Computed values

tetragonal HfSiO4 (I41/amd), substitutional vanadium on the hafnium site, charge -2, spin 3/2, about C2v symmetry, nucleus: O with 1 Si at 1.59 Å and 1 Hf at 2.00 Å, 2.74 Å from the atom with the most spin, mean of 2 alike | r2SCAN on HSE06 geometries | CQ(¹⁷O): -3.47 MHz | spin-up minus spin-down electron count in the atom's Voronoi cell: 0.022 electrons